Tl$_2$AgBr$_2$Cl (No. 36) was studied in r²SCAN+rVV10, where its monolayer E$_{vac}$ − E$_{VBM}$ equals 5.16 eV, its monolayer electron affinity χ equals 2.03 eV, its monolayer thickness t (top to bottom atomic plane) equals 5.85 Å, its basal spacing of the crystal equals 8.98 Å and its nearest atom-pair distance across the interlayer gap equals 3.53 Å.
Within r²SCAN+rVV10, the manganese platinum selenide MnPt$_2$Se$_6$ (No. 12) is found to have a monolayer E$_{vac}$ − E$_{VBM}$ of 5.70 eV, a monolayer electron affinity χ of 4.87 eV, a monolayer thickness t (top to bottom atomic plane) of 2.75 Å, a basal spacing of the crystal of 5.85 Å and a nearest atom-pair distance across the interlayer gap of 3.76 Å.